DFT results

| Crystal | Space group | Theory | Result |
|---|---|---|---|
| K2HfF6 | P-3m1 | r²SCAN0 | calculated bandgap 10.84 eV |
| PtMgO3 | R3c, no. 161 | HSE06 | calculated direct gap Eg^dir 2.82 eV |